Computed values

When the (11-20) surface of Sc2O3 in R3m (10.2 Å film) is calculated with rigid-ion Morse (force field), the surface energy γ is 1.26 J m-2.

When N substituting for Se (N(Se)) (4-fold site) in CsAg₄Se₃ (cesium silver selenide) in P4/mmm, tetragonal (1 in 12) is calculated with SevenNet-0 (machine-learned potential), the substitution energy E_sub is 3.72 eV.

When the (11-20) face of MnHgTe₂ (manganese mercury telluride) in R3m, rhombohedral (6.8 Å film) is calculated with PBE (remark: not the ground state), the electron work function is 4.42 eV.

When the (110) face of NaC (sodium carbide) in I4₁/acd, tetragonal (11.8 Å film) is calculated with PBE, the IP is 4.92 eV.

We ran PW91 on a neutral Sn-on-Ge antisite in Sn4C3Ge in R3m (32-atom cell) and found that its DOS within ~0.4 eV of EF is 0.185 states/eV per atom.

We ran LDA on a 2D slab of Sc₂F₃Br₃ in R3, rhombohedral (3 layers) (remark: doubtful) and found that its CBM depth below vacuum is 3.70 eV.

When the Al₂NP (11-20) surface in R-3m, rhombohedral (9.4 Å film) is calculated with r2SCAN (remark: doubtful: it includes the strain energy of another functional's geometry), the surface energy γ is -0.01 J m-2.

When a neutral N self-interstitial (Nᵢ) in GeSi₂N₄ in Imma, orthorhombic (28-atom cell) is calculated with PBE (remark: doubtful), the net magnetic moment of the simulation cell (spin only) is 0.492 μB and the maximum local spin moment is 0.198 μB.

When a neutral vacancy on the In sublattice (V(In)) (next to 4 Sb) in ordered InP₀.₂₅Sb₀.₇₅ in Pmm2, orthorhombic (32-atom cell) is calculated with r2SCAN, the mean outward displacement of first-shell atoms from the defect site is -0.465 Å and the maximum change in position of a host atom is 0.467 Å.

When the fluorite-type CoSi₂ (111) surface in Fm-3m, cubic (18.4 Å film) is calculated with r2SCAN (remark: doubtful: it includes the strain energy of another functional's geometry), the surface energy γ is 1.67 J m-2.

We ran AM05 on a neutral Nb vacancy in ilmenite-type NaNbO3 in R-3 (40-atom cell, from the pure elements) (remark: doubtful: it includes the strain energy of another functional's geometry) and found that its defect formation enthalpy ΔHf is 17.25 eV.

When Ga₇As₄Sb₃ in R3, rhombohedral is calculated with PBE, the cell volume per atom is 26.3 Å³/atom.